DFT results

crystal & system & theory & remark & result \\
\hline
amorphous Hf$_{0.5}$Zr$_{0.5}$O$_{2}$ on an amorphous SiO$_{2}$ substrate & Si atom (bonded to 3 O at 1.66 to 1.70 Å and 1 Zr at 2.88 Å; 1.4 Å from the defect's centre; 0.9 Å into the amorphous SiO2 from the interface) at an O vacancy (charge 0; 0.3 Å into the amorphous Hf0.5Zr0.5O2 from the interface) in a stack & PBEsol ΔSCF on HSE06 geometries & atoms' shifts narrowly missed their lab check; one small model of the interface; the frozen core made Si's shifts 12% too large in test molecules & Si 2p core-level shift relative to the same atom in the defect-free structure -1.27 eV; initial-state part of the defect-induced Si 2p BE shift (same atom, with vs. without the defect) -0.76 eV; final-state term of ΔE$_{B}$(Si 2p) relative to the same atom in the defect-free model -0.51 eV \\
(001) silicon with HfO$_{2}$ over an interlayer of SiO$_{2}$ & Si atom (bonded to 3 Si at 2.34 to 2.40 Å and 1 Al at 2.38 Å; bonded to the added Al; 1.7 Å into the Si from the Si/SiO2 interface at the channel's upper face) at a Si dangling bond (backed by two Si and one O) with Al in place of the Si (charge 0; 0.7 Å into the Si from the Si/SiO2 interface at the channel's upper face) in a stack & r2SCAN ΔSCF on HSE06 geometries & atoms' shifts narrowly missed their lab check; one small model of the interface; the frozen core made Si's shifts 12% too large in test molecules & Si 2p core-level shift relative to the same atom in the defect-free structure -0.26 eV \\
Si$_{4}$O$_{5}$N$_{2}$/Si(001) & Si atom (bonded to 1 H at 1.50 Å and 3 Si at 2.32 to 2.36 Å; 4.6 Å from the defect's centre; 0.9 Å into the Si from the interface) at interstitial H (charge +1; 1.3 Å into the Si from the interface) in a stack & r2SCAN ΔSCF on HSE06 geometries & atoms' shifts narrowly missed their lab check; one small model of the interface; the frozen core made Si's shifts 12% too large in test molecules & Si 2p core-level shift relative to the same atom in the defect-free structure 0.30 eV \\
4H-silicon carbide & B$_{C}$–B$_{C}$, 4H polytype, charge 0, on the C site with 4 Si at 1.89 Å, atom: Si with 2 C at 1.84 to 1.85 Å and 2 B at 1.97 to 1.98 Å, 2.0 Å from the defect & r2SCAN ΔSCF & such values missed their lab check; the frozen core may make Si's shifts 10 to 20% too large & Si 2p XPS chemical shift vs. the equivalent site in the defect-free crystal -0.75 eV; Si 2p core-level shift with respect to the site-averaged pristine bulk value -0.73 eV; Si 2p BE shift due to initial-state effects, relative to the same lattice site in the pristine bulk -0.33 eV; screening contribution to the Si 2p binding-energy shift with respect to the corresponding site in the pristine crystal -0.42 eV \\
SiO$_{2}$ on Si$_{0.75}$Ge$_{0.25}$(110) biaxially strained to the Si lattice constant & Si atom (bonded to 1 O at 1.64 Å, 1 N at 1.82 Å and 2 Si at 2.43 to 2.47 Å; bonded to the added N; 0.8 Å into the Si0.75Ge0.25 from the interface) at a Si dangling bond (backed by three Si, a centre of the Pb family) with N in place of the Si (charge 0; 1.2 Å into the Si0.75Ge0.25 from the interface) in a stack & PBEsol ΔSCF on HSE06 geometries & atoms' shifts narrowly missed their lab check; one small model of the interface; the frozen core made Si's shifts 12% too large in test molecules & Si 2p CLS vs. the mean BE in the defect-free Si$_{0.75}$Ge$_{0.25}$ interior 1.69 eV; initial-state Si 2p CLS vs. the mean line of the defect-free Si$_{0.75}$Ge$_{0.25}$ interior 1.19 eV; Si 2p core-level shift due to final-state screening, measured from the interior average of the Si$_{0.75}$Ge$_{0.25}$ with the defect absent 0.50 eV \\
SiO$_{2}$/4H-SiC structure with polar interfaces & Si atom (bonded to 3 C at 1.94 to 1.96 Å and 1 Si at 2.59 Å; 1.6 Å from the defect's centre; 0.5 Å into the 4H-SiC from the interface at the Si face (0001) of 4H-SiC) at an O vacancy with added F (charge -1; 0.8 Å into the amorphous SiO2 from the interface at the Si face (0001) of 4H-SiC) in a stack & r2SCAN ΔSCF on HSE06 geometries & atoms' shifts narrowly missed their lab check; one small model of the interface; the passivant doesn't stay bonded at the defect; the frozen core made Si's shifts 12% too large in test molecules & Si 2p core-level shift relative to the same atom in the defect-free structure -1.01 eV \\